Neutral V_Ga (site 3 of 3) in tetragonal Ga4 Si1 Sr2 Zn3 [#115] (30-atom simulation cell) was studied in DFT (PBEsol), where its density of states within about 0.4 eV of the Fermi level equals 0.333 states/eV per atom.
Within GFN1-xTB (tight binding), neutral V_Ge (next to 1 Si and 3 Sn) in rhombohedral Ge4 Si9 Sn1 [#160] (42-atom simulation cell) is found to have a density of states within about 0.4 eV of the Fermi level of 0.199 states/eV per atom.
Within optPBE-vdW, Zr3Al2O [P4132] is found to have a density of states within about 0.4 eV of the Fermi level of 0.515 states/eV per atom.
Ge_Se (site 2 of 4) in 4Hc-tantalum diselenide (x_Ge = 12.5%) was studied in rVV10, where its density of states within about 0.4 eV of the Fermi level equals 0.657 states/eV per atom.